PBE+D3(BJ) predicts that an isolated sheet of WSTe (P63mc) (4L) has a cleavage energy of 0.9 J/m2.